{"formula": "α-quartz SiO2", "sg": "P3221", "case": "Al on Si's site next to Ga on Si's site, charge -1, spin 1/2, about C1 symmetry, nucleus: O with 1 Si at 1.58 Å and 1 Al at 1.71 Å, 2.71 Å from the atom with the most spin", "xc": "r2SCAN on HSE06 geometries", "remark": "in a test radical the isotropic part was over 25% off the all-electron value", "isotropic ¹⁷O hyperfine coupling a [MHz]": -12.2, "axial ¹⁷O hyperfine coupling b (A∥ = a + 2b) [MHz]": -10.1}
{"formula": "baddeleyite (ZrO₂)", "case": "titanium-on-zirconium substitution neighboring an oxygen vacancy, charge +1, spin 1/2, on the O site with 3 Zr at a mean 2.09 Å, about C1 symmetry, nucleus: O with 1 Ti at 1.95 Å and 2 Zr at 2.11 to 2.17 Å, 1.95 Å from the atom with the most spin", "xc": "DFT-HSE06", "isotropic ¹⁷O hyperfine coupling a [MHz]": 4.88, "axial ¹⁷O hyperfine coupling b (A∥ = a + 2b) [MHz]": -1.71, "net spin on the atom (in its Voronoi cell) [electrons]": -0.001, "net s spin on the atom (in its PAW sphere) [electrons]": -0.001, "net p spin on the atom (in its PAW sphere) [electrons]": -0.012}
{"formula": "wurtzite ZnO", "sg": "P63mc", "case": "vanadium (V, which isn't a vacancy) on Zn's site, charge +1, spin 1, about C3v symmetry, nucleus: O with 4 Zn at 1.97 to 2.01 Å, 3.15 Å from the atom with the most spin", "xc": "r2SCAN on HSE06 geometries", "remark": "in a test radical the isotropic part was over 25% off the all-electron value", "isotropic ¹⁷O hyperfine coupling a [MHz]": -0.03, "axial ¹⁷O hyperfine coupling b (A∥ = a + 2b) [MHz]": -0.29}
{"formula": "rutile GeO₂", "sg": "P4₂/mnm", "case": "tungsten-on-germanium substitution, charge +1, spin 1/2, about D2h symmetry, nucleus: O with 3 Ge at 1.87 to 1.91 Å, 4.42 Å from the atom with the most spin, mean of 8 alike", "xc": "PBEsol on HSE06 geometries", "isotropic ¹⁷O hyperfine coupling a [MHz]": -0.78, "axial ¹⁷O hyperfine coupling b (A∥ = a + 2b) [MHz]": -0.52, "quadrupole coupling eQVzz/h of ¹⁷O [MHz]": 7.81, "net spin on the atom (in its Voronoi cell) [electrons]": 0.002}
{"formula": "HfZrO4", "sg": "Pc", "case": "N on O's site next to Ta on Hf's site, polar orthorhombic phase, Hf and Zr in alternate (001) planes, charge -1, spin 1/2, on the O site with 2 Hf and 2 Zr at a mean 2.19 Å, about C1 symmetry, nucleus: O with 1 Ta at 2.07 Å, 1 Zr at 2.13 Å and 1 Hf at 2.15 Å, 2.07 Å from the atom with the most spin", "xc": "r2SCAN on HSE06 geometries", "remark": "in a test radical the isotropic part was over 25% off the all-electron value", "isotropic ¹⁷O hyperfine coupling a [MHz]": 0.45, "axial ¹⁷O hyperfine coupling b (A∥ = a + 2b) [MHz]": -2.26}
{"formula": "monoclinic HfO2", "sg": "P21/c", "case": "N on O's site next to Sr on Hf's site, charge +2, spin 1/2, on the O site with 3 Hf at a mean 2.08 Å, about C1 symmetry, nucleus: O with 1 N at 1.34 Å, 2 Hf at 2.14 to 2.36 Å and 1 Sr at 2.37 Å, 1.34 Å from the atom with the most spin", "xc": "DD-PBE0 on HSE06 geometries", "isotropic ¹⁷O hyperfine coupling a [MHz]": -13.5, "axial ¹⁷O hyperfine coupling b (A∥ = a + 2b) [MHz]": -25.6, "quadrupole coupling eQVzz/h of ¹⁷O [MHz]": -11.8, "net spin on the atom (in its Voronoi cell) [electrons]": 0.139}
{"formula": "cubic Y₂O₃", "sg": "Ia3̄", "case": "aluminum-on-yttrium substitution neighboring a nitrogen-on-oxygen substitution, charge +2, spin 1/2, on the Y site with 6 O at a mean 2.28 Å, about C1 symmetry, nucleus: O with 4 Y at 2.24 to 2.34 Å, 3.07 Å from the atom with the most spin", "xc": "DD-PBE0 on HSE06 geometries", "isotropic ¹⁷O hyperfine coupling a [MHz]": -2.63, "axial ¹⁷O hyperfine coupling b (A∥ = a + 2b) [MHz]": -1.70, "quadrupole coupling eQVzz/h of ¹⁷O [MHz]": 0.72, "net spin on the atom (in its Voronoi cell) [electrons]": 0.009}
{"formula": "beta-Ga₂O₃", "sg": "C2/m", "case": "technetium-on-gallium substitution, charge +2, spin 1, on the Ga site with 6 O at a mean 2.00 Å, about C1 symmetry, nucleus: O with 2 Ga at 1.87 to 2.02 Å and 1 Tc at 1.95 Å, 1.95 Å from the atom with the most spin", "xc": "DD-PBE0 on HSE06 geometries", "isotropic ¹⁷O hyperfine coupling a [MHz]": -5.80, "axial ¹⁷O hyperfine coupling b (A∥ = a + 2b) [MHz]": -6.83, "quadrupole coupling eQVzz/h of ¹⁷O [MHz]": 4.79, "net spin on the atom (in its Voronoi cell) [electrons]": 0.134}
{"formula": "HfSiO₄", "sg": "I4₁/amd", "case": "antisite silicon on the hafnium sublattice neighboring a hafnium vacancy, charge 0, spin 1, about C1 symmetry, nucleus: O with 1 Si at 1.70 Å and 1 Hf at 2.37 Å, with the most spin", "xc": "PBEsol on HSE06 geometries", "isotropic ¹⁷O hyperfine coupling a [MHz]": -8.64, "axial ¹⁷O hyperfine coupling b (A∥ = a + 2b) [MHz]": -42.9, "quadrupole coupling eQVzz/h of ¹⁷O [MHz]": -8.62, "net spin on the atom (in its Voronoi cell) [electrons]": 0.626}
{"formula": "rutile SnO₂", "case": "yttrium-on-tin substitution, charge 0, spin 1/2, about Cs symmetry, nucleus: O with 2 Sn at 2.14 to 2.15 Å and 1 Y at 2.38 Å, with the most spin", "xc": "DFT-HSE06", "isotropic ¹⁷O hyperfine coupling a [MHz]": -49.7, "axial ¹⁷O hyperfine coupling b (A∥ = a + 2b) [MHz]": -129, "quadrupole coupling eQVzz/h of ¹⁷O [MHz]": -13.9, "field-gradient asymmetry η": 0.46, "net spin on the atom (in its Voronoi cell) [electrons]": 0.878, "net s spin on the atom (in its PAW sphere) [electrons]": 0.013}
{"formula": "antiferrodistortive TiSrO₃", "case": "osmium-on-titanium substitution, charge +3, spin 1/2, about C1 symmetry, nucleus: O with 1 Os at 1.89 Å, 1 Ti at 2.12 Å and 2 Sr at 2.76 to 2.82 Å, 1.89 Å from the atom with the most spin, mean of 2 alike", "xc": "DFT-HSE06", "remark": "some of the distortion may be the host's own", "isotropic ¹⁷O hyperfine coupling a [MHz]": -6.11, "axial ¹⁷O hyperfine coupling b (A∥ = a + 2b) [MHz]": -15.7, "quadrupole coupling eQVzz/h of ¹⁷O [MHz]": -3.54, "field-gradient asymmetry η": 0.84, "net spin on the atom (in its Voronoi cell) [electrons]": 0.099, "net s spin on the atom (in its PAW sphere) [electrons]": 0.001}
{"formula": "theta-Al₂O₃", "case": "hafnium-on-aluminum substitution neighboring a silicon-on-aluminum substitution, charge +1, spin 1/2, on the Al site with 4 O at a mean 1.77 Å and the Al site with 6 O at a mean 1.93 Å, about Cs symmetry, nucleus: O with 1 Si at 1.63 Å and 2 Al at 1.97 Å, 3.4 Å from the atom with the most spin", "xc": "PBEsol on HSE06 geometries", "remark": "this charge is never the stable one", "isotropic ¹⁷O hyperfine coupling a [MHz]": -37.9, "axial ¹⁷O hyperfine coupling b (A∥ = a + 2b) [MHz]": -2.06, "quadrupole coupling eQVzz/h of ¹⁷O [MHz]": -3.62, "net spin on the atom (in its Voronoi cell) [electrons]": 0.038}
{"formula": "rutile TiO₂", "case": "platinum-on-titanium substitution, charge +1, spin 1/2, about C1 symmetry, nucleus: O with 1 Pt at 1.97 Å and 2 Ti at 1.97 to 1.99 Å, 3.87 Å from the atom with the most spin", "xc": "PBEsol on HSE06 geometries", "isotropic ¹⁷O hyperfine coupling a [MHz]": -3.04, "axial ¹⁷O hyperfine coupling b (A∥ = a + 2b) [MHz]": -17.4, "quadrupole coupling eQVzz/h of ¹⁷O [MHz]": -4.86, "net spin on the atom (in its Voronoi cell) [electrons]": 0.107}
{"formula": "MgO", "case": "gallium-on-magnesium substitution neighboring a magnesium vacancy, charge 0, spin 1/2, about Cs symmetry, nucleus: O with 6 Mg at 2.08 to 2.14 Å, 2.93 Å from the atom with the most spin", "xc": "DFT-HSE06", "remark": "HSE06, which gave the structure, may spread the hole too far", "isotropic ¹⁷O hyperfine coupling a [MHz]": -2.66, "axial ¹⁷O hyperfine coupling b (A∥ = a + 2b) [MHz]": -5.67, "quadrupole coupling eQVzz/h of ¹⁷O [MHz]": -0.82, "field-gradient asymmetry η": 0.54, "net spin on the atom (in its Voronoi cell) [electrons]": 0.031, "net s spin on the atom (in its PAW sphere) [electrons]": 0.001}
{"formula": "c-In₂O₃", "case": "aluminum-on-indium substitution neighboring an aluminum-on-indium substitution, charge +1, spin 1/2, on the In site with 6 O at a mean 2.18 Å and the In site with 6 O at a mean 2.19 Å, about C1 symmetry, nucleus: O with 1 Al at 2.13 Å, 3 In at 2.17 to 2.22 Å and 1 O at 2.34 Å, 2.34 Å from the atom with the most spin", "xc": "r2SCAN on HSE06 geometries", "remark": "in a test radical the isotropic part was over 25% off the all-electron value", "isotropic ¹⁷O hyperfine coupling a [MHz]": -50.2, "axial ¹⁷O hyperfine coupling b (A∥ = a + 2b) [MHz]": -38.8}